Simulation summary

Hf3Rh3Ni2B in P-62m, hexagonal / MACE-MPA-0 (machine-learned potential) / formation energy -0.8 eV per atom
ZrTiSe2Te2 in P2/m / HSE06+D3(BJ) / formation energy -1.2 eV per atom